compound; case; functional; remark; E(+1/0) − EV, with EV of Si0.5Ge0.5 [eV]
interstitial H near the interface of pseudomorphic Si0.5Ge0.5 on Si(001); 4.2 Å into the Si0.5Ge0.5 from interface 1, bonded to 2 Si at charge +1, bonded to 1 Si at charge -1; TASK; "one site in one model; a metastable level in HSE06; the same calculation in HSE06 missed its lab check"; 0.30